We ran Boltzmann equation in PET-MAD, on a structure that the potential relaxed and DFT didn't on KZnAs (potassium zinc arsenide) [P6₃/mmc, No. 194] (temperature: 300) and found that its relative weight of the Wigner coherence term in κ_lat at 300 K (BTE with an ML interatomic potential) is 1.43 %, its fractional four-phonon scattering rate Γ_4/Γ_tot of heat-carrying phonons at 300 K from the Boltzmann transport equation (BTE) using an ML interatomic potential is 15.8 %, its phonon mean free path at 50% cumulative lattice thermal conductivity at 300 K (BTE, machine-learning potential) is 22.3 nm, its MLIP lattice thermal conductivity in the a direction at 300 K from the phonon BTE is 6.38 W/m·K, its bb component of the lattice thermal conductivity tensor at 300 K (BTE with MLIP force constants) is 6.38 W/m·K and its MLIP-based BTE lattice thermal conductivity along c at 300 K is 1.61 W/m·K.